formula & theory & remark & activation enthalpy at 298 K (one step, from separated reactants) [kJ/mol] \\
\hline
gas-phase reaction Ru(EtCp)2 + NH3 → Ru(EtCp)(NH2) + EtCpH & ωB97M(2)//PBE0-D3(BJ) & not checked against measurements; the saddle lies below the separated products; the barrier from the reactants' complex may be much higher & 235.8 \\